tetragonal CaLuZn (I4mm, No. 107) was studied in PBEsol, where its ρ × λ (directional average) equals 17.81 10⁻¹⁶ Ω m², its basal-plane ρλ equals 18.39 10⁻¹⁶ Ω m², its bulk resistivity × MFP, c direction equals 16.77 10⁻¹⁶ Ω m², its ν_VRH equals 0.234, its polycrystalline longitudinal sound velocity equals 3.561 km/s and its polycrystalline transverse sound velocity equals 2.099 km/s.
Within PET-MAD-S 1.6 (machine-learned potential), cubic LiScAuGa (F-43m, No. 216) (remark: without LO-TO splitting) is found to have a top zone-centre optical mode of 341 cm-1.